First-principles data

r²SCAN+rVV10 run on Se₂Br in Pnma finished: theoretical density = 4.89 g cm⁻³, energy relative to the most stable decomposition products = 17 meV atom⁻¹, cohesive energy per atom = 2.34 eV/atom
r²SCAN+rVV10 run on MgIrAs₂Se₆ in P2₁ finished: theoretical density = 6.09 g cm⁻³, energy relative to the most stable decomposition products = 128 meV atom⁻¹, cohesive energy per atom = 3.57 eV/atom